With r2SCAN + SOC, we obtain for holes in LuMoO4Cl (space group P-1, no. 2) a thermopower at 900 K for a doping level of 1e+18 cm⁻³ of 774 μV K⁻¹, a thermopower at 900 K for a doping level of 1e+19 cm⁻³ of 575 μV K⁻¹, a thermopower at 900 K for a doping level of 1e+20 cm⁻³ of 376 μV K⁻¹ and a thermopower at 900 K for a doping level of 1e+21 cm⁻³ of 174 μV K⁻¹. With HSE06 + SOC, we obtain for electrons in Ba3Sc2MoO9 (space group P-3m1, no. 164) a thermopower at 900 K for a doping level of 1e+18 cm⁻³ of -791 μV K⁻¹, a thermopower at 900 K for a doping level of 1e+19 cm⁻³ of -592 μV K⁻¹, a thermopower at 900 K for a doping level of 1e+20 cm⁻³ of -394 μV K⁻¹ and a thermopower at 900 K for a doping level of 1e+21 cm⁻³ of -195 μV K⁻¹.